Computed values

Q: What does r2SCAN meta-GGA give for the (0001) surface of Hf3C2Sb [P63/mmc] (remark: on the Hf side of (0001), nearest to Hf)?
A: The dissociative adsorption barrier of gas-phase H2 (r2SCAN) is 0.071 eV and the r²SCAN transition state energy for dissociative chemisorption of H2 is 0.07 eV.